Computed values

1. Y/InAs (001) Schottky contact: r²SCAN interfacial energy σ -3.17 J/m2
2. Y on InGaAs2(001): r²SCAN interfacial energy σ -3.45 J/m2
3. NiGe on ZnS(001): r²SCAN interfacial energy σ 1.37 J/m2
4. Pt/InGaP2 (001) Schottky contact: r²SCAN interfacial energy σ -1.16 J/m2